DFT results

formula	symmetry	system	functional	remark	result
ZnInGaO4 (IGZO)	R3m, rhombohedral	Bi_In, each chemical potential set to the energy per atom of the pure element	r2SCAN with HSE06 band edges	not checked against measurements	E_form (EF at midgap) 2.02 eV; q minimizing the formation energy E_f(q) at EF = Eg/2 above the VBM 1 e
H-terminated Si(100)-(2×1) with one H per dimer atom	-	reaction Si-H* + SiMe3(NHSiMe3) → Si-SiMe3* + SiMe3(NH2) (ligand exchange on a hydrogen-ended surface), 1.18 nm² supercell	r2SCAN+rVV10	not checked against measurements	reaction barrier with respect to the adsorbed initial state 1.61 eV; ΔE‡ relative to separated reactants 1.12 eV; reverse activation energy relative to the adsorbed products 1.23 eV; overall energy barrier including desorption (largest rise from any state to a subsequent one) 1.61 eV
the gas-phase ion-pair formation e⁻ + SiFBrI → SiBrI⁺ + F⁻ + e⁻	-	-	PBE0-D3(BJ)//ωB97X-D3(BJ)	not checked against measurements	thermochemical threshold Eth(0 K) 10.26 eV
In-substituted wurtzite GaN (33.3% cation-site substitution)	-	(0001)-oriented film at -1% epitaxial strain, biaxial, one Ga32In16N48 special quasirandom structure, uniform switching through the hexagonal layered (h-BN-type) phase	GGA-PBEsol	not checked against measurements	polarization switching barrier 542.2 meV per formula unit; relative energy of the reversed state (initial state = 0, dopants not redistributed) 0.1 meV per formula unit; spontaneous polarisation along c, taken as half the switched charge 128.0 μC cm⁻²
breaking of the Si–C bond in SiF3-CH(SiH3)2 (model cluster for SiC or SiCO) by aqueous HF	-	associative pathway, 3 additional explicit waters, etchant concentration 1 mol/L	r2SCAN-D4/SMD//B3LYP-D4	this method missed its lab check; the change with temperature is unreliable	base-10 logarithm of the per-bond Eyring rate in s⁻¹ at 80 °C and an etchant concentration of 1 mol L⁻¹ -8.8
Sn-doped m-HfO2 (P21/c), 3.12 cat% Sn	-	zero external stress, random alloy modelled by one Hf31SnO64 SQS	GGA-PBEsol	not checked against measurements	computed Eg (counting any defect levels) 3.68 eV
antipolar orthorhombic (Pbca) Hf0.5Zr0.5O2 doped with 3.12 cat.% Ca, charge-compensated by oxygen vacancies on 1.56% of the O sites	-	in-plane lattice fixed to the polar phase's (001) plane at +2% biaxial strain, most stable orientation of this phase, one Zr16Hf15CaO63 special quasirandom structure	r2SCAN+rVV10	-	volume per cation 34.10 Å³; mean biaxial stress (tension positive) 6.4 GPa
gas-phase ligand exchange between WF6 and BH3 to form WHF5 and BH2F	-	-	CCSD(T)//ωB97X-D3(BJ)	not checked against measurements; its basis overbinds saddles with such heavy atoms, so the barrier is probably too low	enthalpy of the singlet transition state for step 1 of 2 relative to the separated reactants at 298 K 30.9 kJ/mol
amorphous indium-gallium oxide (2:1 In:Ga)	-	O vacancy (charge +1; the missing O was bonded to 2 In and 2 Ga; nearest metals In at 1.8 Å, Ga at 2.0 Å, In at 2.3 Å, Ga at 2.8 Å and Ga at 3.4 Å)	HSE06 on r2SCAN geometries	not checked against measurements; a learned potential made the glass; it may ionize in a larger cell; this form is never the stable one in HSE06	second-moment width √M2 of the full In, Ga and H ESR hyperfine envelope 322.9 mT; residual In, Ga and H hyperfine-induced ESR width without the dominant nucleus (SD of the full spectrum about its centre) 51.9 mT; unpaired-spin participation ratio relative to the cell size (about 180 atoms) 0.048
reaction TiCl(NH3)(g) + e⁻ → TiCl⁺(g) + NH3(g) + 2e⁻	-	-	r2SCAN-D4//ωB97X-D3(BJ)	not checked against measurements; a ground state's spin is unsure	thermochemical threshold Eth(0 K) 8.31 eV
CuAu-I ordered In0.5Ga0.5As	P-4m2, tetragonal	Ru_Ga, atomically ordered alloy, global-minimum geometry for each charge state q	HSE06	not checked against measurements	lowest principal elastic dipole moment at charge 0 (positive sign: defect expands the lattice) -4.4 eV; middle principal value of the elastic dipole tensor Pij at q = 0 (positive = expands the crystal) -3.7 eV; elastic dipole tensor, max. principal value (q = 0, > 0 for expansion) 2.1 eV
reaction Co(CO)2(NO)(PH3)(g) + e⁻ → Co(CO)2(NO)⁺(g) + PH3(g) + 2e⁻	-	-	r2SCAN-D4//ωB97X-D3(BJ)	not checked against measurements	thermochemical threshold Eth(0 K) 9.68 eV
SrF2(111) surface	-	reaction Sr* + 2 F* + 2 SiH4(g) → Sr vacancy + SrH2(g) + 2 SiH3F(g) at a top Sr atom (originally bonded to 7 F), 1.29 nm² surface cell	HSE06-D3(BJ)//r2SCAN+rVV10	r2SCAN+rVV10 missed its lab check on which materials etch	overall reaction energy, normalised to the number of atoms removed 8.97 eV
pristine TiN(100)	-	reaction [C4H9O3P]H* + MoOCl4 → [C4H9O3P]MoOCl3* + HCl at a full inhibitor layer of butylphosphonic acid (bound by BuPO3H2 → PC4H10O3* + ½ H2; 5.6 per nm²), less one molecule per cell,, at a gas pressure of 10 Pa, in a 1.78 nm² simulation cell	transition-state theory on rev-vdW-DF2//r2SCAN+rVV10	not checked against measurements; each molecule is taken to wait as the bound ion; the adsorbed precursor is ionized, so this holds only at about one per cell; with estimated vibrations	lg(r_net / s⁻¹) per site, competing pathways excluded, T = 250 °C -6.2; lg(r_net / s⁻¹) per site, competing pathways excluded, T = 400 °C -5.0; lg(r_net / s⁻¹) per site, competing pathways excluded, T = 550 °C -4.4
WC-type tantalum mononitride	-	Ti_Ta	RPBE	a doubtful electronic state; not checked against measurements	relaxation volume -1.7 Å³; formation energy sensitivity to equibiaxial tensile strain in the (001) plane, ∂E_form/∂ε 39 meV/%; strain derivative of the defect formation energy under uniaxial tension along [100] 14 meV/%
θ-CuGa2	P4/mmm	-	r²SCAN	not checked against measurements	ballistic conductance per unit area across the (001) plane 0.612 ×10¹⁵ S/m²; ballistic conductance per unit area across the (100) plane 0.780 ×10¹⁵ S/m²; ballistic conductance per unit area across the (110) plane 0.811 ×10¹⁵ S/m²; ballistic conductance per unit area across the (101) plane 0.754 ×10¹⁵ S/m²; ballistic conductance per unit area across the (111) plane 0.803 ×10¹⁵ S/m²; mean ballistic G/A, averaged over all planes 0.748 ×10¹⁵ S/m²
substitutional F at the O site in an amorphous HfO2 stack between Ti3AlC(001) electrodes	-	1.8 Å from the outermost electrode layer at interface 1, site with 1 Al + 2 Hf nearest neighbours, areal density 7.2×10¹³ cm⁻²	LAK	one site in one model; includes a wider rearrangement of the stack; far spins add noise; not checked against measurements	E_f(EF,electrode) relative to molecular F2 and molecular O2 0.68 eV
adsorbed MoOCl4 on hydroxylated alpha-Al2O3(0001), 15.3 bridging OH/nm²	-	coverage 0.73 × 10¹⁴ cm⁻², molecular state	RPA+rSE@PBEsol//r2SCAN+rVV10	not checked against measurements; probably bound too strongly, as single excitations are large; a bond of the surface opens	adsorption energy, defined as E(adsorbate/surface) − E(surface) − E(free adsorbate) -1.22 eV
bare W(110)	-	reaction Mo(CO)6 → Mo(CO)5* + CO* at a full inhibitor layer of 1-hexyne (bound by BuCCH → C6H9* + ½ H2; 5.4 per nm²), less one molecule per cell,, 1.48 nm² cell	rev-vdW-DF2//r2SCAN+rVV10	not checked against measurements; a structure isn't fully relaxed; other bonds change too; the top may be a constrained point on the way into the layer; the true top may be higher	apparent barrier (transition state vs. separated reactants) 1.74 eV; shift of the transition-state energy by the inhibitor, inhibited less uninhibited surface, each at its best site 6.58 eV
a stack of SiO2 on Si(111) (model 2)	-	interface 2	HSE06	one small model of the interface; this method missed its lab check	ΔEv (Si VBM − a-SiO2 VBM) 3.59 eV; CB offset for electrons in silicon at the barrier of amorphous SiO2, EC(a-SiO2) − EC(Si) 2.75 eV
SiN* + * → N* + Si* on Al/Ir-terminated IrAl(110), with * a surface site	-	-	harmonic transition-state theory on r2SCAN+rVV10//rev-vdW-DF2	the same calculation in rev-vdW-DF2 missed its lab check on barriers	log10 kf(200 °C) in s⁻¹ 5.7; log10 kf(300 °C) in s⁻¹ 7.0; log10 kf(400 °C) in s⁻¹ 7.9; lg(k_rev/s⁻¹) at 300 °C, site-normalised, unit coverages 7.5
SiO2 on Si0.75Ge0.25(110) biaxially strained to the Si lattice constant	-	Si atom (bonded to 1 O at 1.66 Å and 3 Si at 2.33 to 2.37 Å; 0.7 Å into the Si0.75Ge0.25 from the interface) in a stack	HSE06 ΔSCF	atoms' shifts narrowly missed their lab check; one small model of the interface; the frozen core made Si's shifts 12% too large in test molecules	silicon 2p binding energy minus its average over the interior of the Si0.75Ge0.25 0.77 eV
anatase TiO2 with 1 Lu for Ti and 1 Ta for Ti in 8 formula units	-	lowest arrangement found, stress-free, space group P2, the ideal anatase cell's axes a ≤ b, single domain at 0 K and fixed strain	GGA-PBEsol	the same calculation in r2SCAN+rVV10 missed its lab check; functionals disagree over twofold along one direction; functionals disagree on whether it's polar; the cell is polar, so this may be a frozen ferroelectric's response	lowest principal static k-value 22.1; principal static dielectric constant ε2 (ε1 ≤ ε2 ≤ ε3) 62.8; largest principal static dielectric constant 75.0
amorphous TiO2 with 4.1 OH per 100 Å² of surface	-	reaction HfCp2Cl2 → Hf(C5H5)2Cl* + Cl* (HfCp2Cl2 = dichlorobis(cyclopentadienyl)hafnium), at a gas pressure of 10 Pa, in a 1.46 nm² simulation cell	transition-state theory on ωB97M-V//r2SCAN+rVV10	r2SCAN+rVV10 missed its lab check on sticking probabilities; one patch of a glass that a learned potential made	log10(k/s⁻¹) from the adsorbed state at 250 °C 11.6
α-cristobalite SiO2(101) with 4.9 Si-CH3 per nm²	-	band of the antisymmetric C-H stretch of CH3 bonded to Si (16 modes per cell), cell area 1.6 nm²	GGA-PBEsol	such values missed their lab check in r2SCAN+rVV10	ω_harm (intensity-weighted mean) 3050 1/cm
gaseous ZrH2F2	-	name: difluorodihydridozirconium	ωB97M-V//ωB97X-D3(BJ)	-	ΔE_relax (cation, neutral geometry → rearranged cation geometry) -2.83 eV; negative-ion energy change on relaxing from the neutral's geometry -0.26 eV
an isolated pair of neutral Sc and Ni atoms	-	lowest electronic state found, spin-unrestricted	scalar-relativistic r2SCAN	-	N↑ − N↓ at 1.8 Å separation 1
Lu-substituted wurtzite GaN (16.7% cation-site substitution)	-	(0001) film, in-plane biaxial strain -1%, a single quasi-random Ga40Lu8N48 configuration, best (lowest) unconstrained path found for reversing P in 48 f.u.	HSE06 on r2SCAN+rVV10 geometries	not checked against measurements	polarization switching barrier 94.2 meV per formula unit
bare Ru(0001)	-	C atom (bonded to H, 2 C and Ru; one of 6 alike) of intact adsorbed RuCp2, coverage 0.99 per nm²	RPBE ΔSCF on r2SCAN+rVV10 geometries	its lab check passed, but had no case like this; partly dissociated, with a bond stretched by over 18%; at best metastable, as a reacted form is lower	C 1s binding energy (referenced to the Fermi level, calibrated to one measured line) 284.63 eV
polar orthorhombic (Pca21) ZrO2 with La on 6.25% of the cation sites and Nb on 6.25% of the cation sites	-	(001) film at +2% biaxial strain, one quasi-random Zr28La2Nb2O64 cell	GGA-PBEsol	not checked against measurements	average clamped static dielectric constant 32.5; out-of-plane static relative permittivity of the film, strain-clamped 34.1; ε∞ (mean) 5.56; static dielectric constant along the long a axis at fixed strain 25.1; ε22^S (static) 38.4; εc at fixed strain (static, polar axis) 34.1
NiAl	Pm-3m	slip by 1/2[1-11] on (110), under 2% tensile biaxial strain in the plane	r²SCAN	not checked against measurements; the energy rises all the way to the end	unstable stacking energy, atoms relaxed laterally as well as along the fault normal 815 mJ/m²; position of the unstable stacking fault as a fraction of the slip vector (normal and lateral relaxation) 1
4H-carborundum	-	N_C-P_C, 4H polytype, charge state 0, point group Cs	HSE06 at r2SCAN's lattice	-	average distance between the defect N and its 2 neighbouring Si atoms in a supercell of 96 lattice sites sampled at a single k-point 1.830 Å